First-principles data

compound; system; method; remark; result
antiparallel-stacked heterobilayer of HfSe2 atop GaSe with the stacking sequence AbbA CbA; registry given bottom first, anions in caps, strained to a shared lattice constant a; optB86b-vdW; "not checked against measurements; sensitive to the choice of valence shells"; "energy relative to AbbA BaC stacking -17.50 meV per unit cell; interlayer spacing between the facing atomic planes 3.086 Å"
antiparallel bilayer of ZrS2 on GaSe with its upper layer shifted 5/6 of the cell's long diagonal from AbbA AcB stacking; sites lettered from the bottom, anions in capitals, strained to a common lattice, AbbA BaC is at 1/3; r²SCAN+rVV10; not checked against measurements; "energy relative to AbbA BaC stacking 33.68 meV per unit cell; interlayer spacing between the facing atomic planes 3.476 Å; electrostatic potential step (vacuum above minus below) -108.8 mV"
antiparallel-stacked heterobilayer of SnSe2 atop GaSe with the stacking sequence AbbA CbA; registry given bottom first, anions in caps, strained to a shared lattice constant a; HSE06-D3(BJ) on r²SCAN+rVV10 geometries; "not checked against measurements; sensitive to the layer spacing, which this method didn't relax"; energy relative to AbbA BaC stacking -8.82 meV per unit cell
antiparallel stack of one upper HfS2 layer and one lower GaS layer with the AbbA AcB stacking pattern; registry given bottom first, anions in caps, strained to a shared lattice constant a; HSE06-D3(BJ) on r²SCAN+rVV10 geometries; "not checked against measurements; sensitive to the layer spacing, which this method didn't relax"; energy relative to AbbA BaC stacking 85.80 meV per unit cell
an antiparallel bilayer of SnS2 on GaSe with its upper layer shifted 5/6 of the cell's long diagonal from AbbA AcB stacking; sites lettered from the bottom, anions in capitals, strained to a common lattice, AbbA BaC is at 1/3; r²SCAN+rVV10; not checked against measurements; "energy relative to AbbA BaC stacking 45.98 meV per unit cell; interlayer spacing between the facing atomic planes 3.574 Å; electrostatic potential step (vacuum above minus below) -27.2 mV"
antiparallel bilayer of ZrSe2 on GaSe with its upper layer shifted 1/6 of the cell's long diagonal from AbbA AcB stacking; sites lettered from the bottom, anions in capitals, strained to a common lattice, AbbA BaC is at 1/3; r²SCAN+rVV10; not checked against measurements; "energy relative to AbbA BaC stacking 36.57 meV per unit cell; interlayer spacing between the facing atomic planes 3.553 Å; electrostatic potential step (vacuum above minus below) -109.3 mV"
an antiparallel bilayer of CdI2-type PbCl2 on InSe midway between AbbA BaC and AbbA CbA stacking; sites lettered from the bottom, anions in capitals, strained to a common lattice; r²SCAN+rVV10; not checked against measurements; "energy relative to AbbA BaC stacking 20.43 meV per unit cell; interlayer spacing between the facing atomic planes 3.153 Å; electrostatic potential step (vacuum above minus below) 55.8 mV"
antiparallel stack of one upper SnS2 layer and one lower GaS layer with the AbbA AcB stacking pattern; registry given bottom first, anions in caps, strained to a shared lattice constant a; DFT-LDA; not checked against measurements; "energy relative to AbbA BaC stacking 60.00 meV per unit cell; interlayer spacing between the facing atomic planes 3.675 Å; electrostatic potential step (vacuum above minus below) -26.4 mV"
an antiparallel bilayer of PtSe2 on GaSe in AbbA AcB stacking; sites lettered from the bottom, anions in capitals, strained to a common lattice; optB86b-vdW; "not checked against measurements; sensitive to the choice of valence shells"; "energy relative to AbbA BaC stacking 77.27 meV per unit cell; interlayer spacing between the facing atomic planes 3.767 Å"
antiparallel bilayer of PtS2 on GaS midway between AbbA BaC and AbbA CbA stacking; registry given bottom first, anions in caps, strained to a shared lattice constant a; optB86b-vdW; "not checked against measurements; sensitive to the choice of valence shells"; "energy relative to AbbA BaC stacking 12.46 meV per unit cell; interlayer spacing between the facing atomic planes 3.128 Å"
antiparallel-stacked heterobilayer of CdBr2 atop InSe with the stacking sequence AbbA CbA; registry given bottom first, anions in caps, strained to a shared lattice constant a; optB86b-vdW; "not checked against measurements; sensitive to the choice of valence shells"; "energy relative to AbbA BaC stacking -3.04 meV per unit cell; interlayer spacing between the facing atomic planes 3.078 Å"